compound, case, functional, remark, result
"BAs:Zn (F-43m, [Zn] = 1.1×10²¹ cm⁻³, 3.12% of the B sublattice)", "periodic array of neutral dopants, at the undoped r2SCAN lattice, no spin-orbit coupling", LAK on r2SCAN geometries, not checked against measurements, hole–dopant scattering potential (rms matrix element × cell volume) for states 0.66 Å⁻¹ apart and 0.48 eV from the band edge 120 eV Å³
Si3Ge (P-4m2) with Al on 0.521% of the Si sites (1.9×10²⁰ cm⁻³), "ordered alloy, periodic array of neutral dopants, site beside 2 Si and 2 Ge, at the undoped r2SCAN lattice, site symmetry mm2, no spin-orbit coupling", LAK on r2SCAN geometries, "not checked against measurements; another form is close in energy, and other methods may prefer it", hole–dopant scattering potential (rms matrix element × cell volume) for states 0.40 Å⁻¹ apart and 0.08 eV from the band edge 240 eV Å³
"P-doped ZnTe (F-43m, 5.6×10²⁰ cm⁻³, 3.12% of Te sites substituted)", "periodic array of neutral dopants, at the undoped r2SCAN+rVV10 lattice, no spin-orbit coupling", TASK on r2SCAN geometries, not checked against measurements, hole–dopant scattering potential (rms matrix element × cell volume) for states 0.52 Å⁻¹ apart and 0.21 eV from the band edge 34 eV Å³
"C-doped InAlP2 (P4̅m2), 3.12% C_P, 6.8×10²⁰ cm⁻³", "ordered alloy, periodic array of neutral dopants, at the undoped r2SCAN lattice, no spin-orbit coupling", r2SCAN, not checked against measurements, hole–dopant scattering potential (rms matrix element × cell volume) for states 0.55 Å⁻¹ apart and 0.19 eV from the band edge 29 eV Å³
"Sb-doped CdTe (F-43m, 4.5×10²⁰ cm⁻³, 3.12% of Te sites substituted)", "periodic array of neutral dopants, at the undoped r2SCAN+rVV10 lattice, no spin-orbit coupling", HSE06 on r2SCAN geometries, not checked against measurements, hole–dopant scattering potential (rms matrix element × cell volume) for states 0.48 Å⁻¹ apart and 0.18 eV from the band edge 160 eV Å³
GaSb (F-43m) with Cd on 1.56% of the Ga sites (2.7×10²⁰ cm⁻³), "periodic array of neutral dopants, at the undoped r2SCAN+rVV10 lattice, no spin-orbit coupling", LAK on r2SCAN geometries, not checked against measurements, hole–dopant scattering potential (rms matrix element × cell volume) for states 0.45 Å⁻¹ apart and 0.22 eV from the band edge 72 eV Å³
ZnSe (F-43m) with Li on 1.56% of the Zn sites (3.4×10²⁰ cm⁻³), "periodic array of neutral dopants, at the undoped r2SCAN lattice, no spin-orbit coupling", r2SCAN, not checked against measurements, hole–dopant scattering potential (rms matrix element × cell volume) for states 0.48 Å⁻¹ apart and 0.13 eV from the band edge 25 eV Å³
"N-doped CdTe (F-43m, 9.0×10²⁰ cm⁻³, 6.25% of Te sites substituted)", "periodic array of neutral dopants, at the undoped r2SCAN+rVV10 lattice, no spin-orbit coupling", LAK on r2SCAN geometries, not checked against measurements, hole–dopant scattering potential (rms matrix element × cell volume) for states 0.68 Å⁻¹ apart and 0.19 eV from the band edge 31 eV Å³
heavily magnesium-doped 3C-SiC (F-43m) with 1.56% carbon-site substitution (7.6×10²⁰ cm⁻³), "periodic array of neutral dopants, at the undoped r2SCAN lattice, site symmetry 3m, no spin-orbit coupling", HSE06 on r2SCAN geometries, "not checked against measurements; another form is close in energy, and other methods may prefer it", hole–dopant scattering potential (rms matrix element × cell volume) for states 0.62 Å⁻¹ apart and 0.14 eV from the band edge 16 eV Å³
"GaSb:Mg (F-43m, [Mg] = 1.1×10²¹ cm⁻³, 6.25% of the Ga sublattice)", "periodic array of neutral dopants, at the undoped r2SCAN+rVV10 lattice, no spin-orbit coupling", HSE06 on r2SCAN geometries, not checked against measurements, hole–dopant scattering potential (rms matrix element × cell volume) for states 0.73 Å⁻¹ apart and 0.32 eV from the band edge 63 eV Å³
SiGe (F-43m) with Cd on 6.25% of the Ge sites (1.5×10²¹ cm⁻³), "ordered alloy, periodic array of neutral dopants, at the undoped r2SCAN lattice, no spin-orbit coupling", TASK on r2SCAN geometries, not checked against measurements, hole–dopant scattering potential (rms matrix element × cell volume) for states 0.80 Å⁻¹ apart and 0.36 eV from the band edge 240 eV Å³
beryllium-doped germanium (Fd-3m) with a substitutional dopant concentration of 3.4×10²⁰ cm⁻³ (0.781 at.%), "periodic array of neutral dopants, at the undoped r2SCAN lattice, no spin-orbit coupling, conduction band edge taken at L", TASK on r2SCAN geometries, not checked against measurements, hole–dopant scattering potential (rms matrix element × cell volume) for states 0.48 Å⁻¹ apart and 0.28 eV from the band edge 73 eV Å³
"InP:Hg (F-43m, [Hg] = 1.2×10²¹ cm⁻³, 6.25% of the In sublattice)", "periodic array of neutral dopants, at the undoped r2SCAN+rVV10 lattice, no spin-orbit coupling", HSE06 on r2SCAN geometries, not checked against measurements, hole–dopant scattering potential (rms matrix element × cell volume) for states 0.76 Å⁻¹ apart and 0.25 eV from the band edge 100 eV Å³